First-principles data

We ran r²SCAN on InIr<sub>2</sub>Ti in I4/mmm and found that its mean density of states in a window of roughly ±0.4 eV centred on E<sub>F</sub> is 0.281 states/eV per atom.
We ran HSE06 on Nb replacing vanadium (Nb<sub>V</sub>) in Mo<sub>7</sub>V in R-3m (1 in 4) and found that its mean density of states in a window of roughly ±0.4 eV centred on E<sub>F</sub> is 0.412 states/eV per atom.
When GaMnV in I4mm is calculated with HISS, the mean density of states in a window of roughly ±0.4 eV centred on E<sub>F</sub> is 0.518 states/eV per atom.
We ran r²SCAN on a neutral O interstitial in LaY2InO in P4/mmm (30-atom cell) and found that its mean density of states in a window of roughly ±0.4 eV centred on E<sub>F</sub> is 0.586 states/eV per atom.